Computed values

r2SCAN predicts that V6RhSn (space group Pm-3) has an absorption cross section per unit volume of a small sphere in water from 400 to 700 nm of 11 μm²/μm³ and an absorption cross section per unit volume of a small sphere in water from 700 to 1350 nm of 2.8 μm²/μm³.